First-principles data

a-InGaZnO$_4$ at a low density of 5.24 g/cm³, Zn atom (bonded to 4 O at 1.89 to 2.02 Å), sample 4, generated by quenching, no defect introduced / DFT (r2SCAN) (remark: such values missed their lab check; a learned potential made the glass; the sign means little, as η is near 1) / ⁶⁷Zn C_Q: 20.0 MHz / EFG asymmetry parameter η: 0.96